PBE gives a (001) slab of face-centered cubic strontium (12.0 Å thick film) a work function Φ of 2.47 eV. Experimentally, Sr (fcc, Fm-3m) has a work function of 2.59 eV.

PBE+D3(BJ) gives a two-dimensional (2D) nanosheet of Hg2GeO4 (Fddd) (thickness 1 layer) (remark: doubtful) an energy of cleavage of 0.78 J/m2.

r2SCAN+D3(BJ) gives a sheet of TiS3 (P21/m) (3 layers) a mean nearest-neighbor separation of 2.243 Å, a thickness t measured between outermost atomic centres of 23.15 Å and an average interlayer distance d of 8.741 Å.

AM05 predicts that Zr2Si (I4/mcm) has an electronic density of states near the Fermi level (within about 0.2 eV) of 0.501 states/eV per atom.